DFT-LDA run on cubic AlRh2Mg in No. 225, neutral Vac_Mg defect, 32-atom cell finished: density of states within about 0.4 eV of the Fermi level = 0.433 states/eV per atom